r2SCAN+SOC gives Cs₂AgTlCl₂F₄ (I4/mmm) (remark: doubtful: the cell and its end members may not have kept one structure) a ΔH$_{mix}$ relative to Cs$_{2}$AgTlF$_{6}$ (Fm-3m) and Cs$_{2}$AgTlCl$_{6}$ (Fm-3m) of 53.35 meV/atom.